Calculated properties

formula  symmetry  system  expt.  theory  remark  result
ZrTe3  P4/mmm  -  ZrTe3 (P21/m): density 6970 kg/m³  r²SCAN  -  mass density 6.799 g/cm3; mean nearest-neighbor separation 3.051 Å; lattice parameter along the a axis 4.315 Å; lattice parameter c 6.217 Å; ⟨d⟩ from the Zr site to its 6 NNs 3.070 Å
Pt5Ni  P4/mmm  spins alternating (100) planes  -  GGA-PBEsol  -  mass density 20.09 g/cm3; mean nearest-neighbor separation 2.659 Å
S (sulphur)  P4₂/mnm, tetragonal  -  S (octahedral (orthorhombic), Fddd): density 2.07 g/cm³ (273 K)  r2SCAN+D3(BJ)  doubtful: the k-mesh, or the interpolation on it, may be too coarse  mass density 2.314 g/cm3; mean nearest-neighbor separation 1.877 Å; lattice parameter along the a axis 5.602 Å; lattice parameter c 2.933 Å; average first-shell bond length around the S site 1.877 Å
Na2Sn2O5  C2/m  -  -  r²SCAN  -  mass density 4.154 g/cm3; mean nearest-neighbor separation 2.023 Å; lattice parameter along the a axis 12.35 Å; unit-cell parameter b 3.738 Å; lattice parameter c 6.320 Å; conventional-cell β 95.26 deg